DFT results

formula & system & functional & remark & result \\
\hline
polar orthorhombic (Pca21) ZrO2 with In on 12.5% of the cation sites and compensating vacancies on 3.12% of the O sites & stress-free, one quasi-random Zr28In4O62 cell & DFT-PBEsol & not checked against measurements & tr(ε_∞)/3 5.39 \\
Au self-diffusion along the Σ11 (113)[1-10] symmetric tilt grain boundary in fcc Au & - & RPBE & the same calculation in r2SCAN missed its lab check & v_Au migration energy, [1-10] direction 0.14 eV; v_Au migration energy, [33-2] direction 0.40 eV \\